r2SCAN+U+rVV10 shifted to the HSE06 gap gives LiTl$_2$VCl$_5$ in Cmc2$_1$ a refractive index along the a axis at 589 nm of 2.03, a refractive index along the b axis at 589 nm of 2.00 and a c-axis refractive index at 589 nm of 1.99.
r2SCAN+rVV10 shifted to the HSE06 gap predicts that RbCdGeAs$_2$ in P-1 has a n (λ = 589 nm, E nearly ⊥ bc) of 3.43, a n (λ = 589 nm, E at 35° to c) of 3.88 and a refractive index at 589 nm in a direction 18° from the b axis of 4.26.
r2SCAN+U shifted to the HSE06 gap gives Na$_2$CdMnCl$_6$ in R3 a refractive index perpendicular to the c axis at 589 nm of 1.78 and a c-axis refractive index at 589 nm of 1.77.
r2SCAN+U shifted to the HSE06 gap predicts that CrMoO$_4$ in C2/c has a refractive index along the b axis at 589 nm of 2.68, a n (λ = 589 nm, E at 7° to c) of 2.72 and a n (λ = 589 nm, E nearly ⊥ bc) of 3.11.